* fluorinated rutile-type SnO2(110) bearing 4.7 terminal and 4.7 bridging F per nm², following O-to-F exchange of 0.8 O/nm² (2 F per O), lateral cell area of 1.29 nm²: r2SCAN+rVV10 (remark: a rebuilt layer, which a real surface needn't reach; from a provisional projection; sensitive to the slab's thickness) bond-averaged F-Sn ICOHP for added F atoms with Sn coordination number 1 -6.55 eV, average F–Sn ICOBI of added F atoms coordinated to 1 Sn 0.68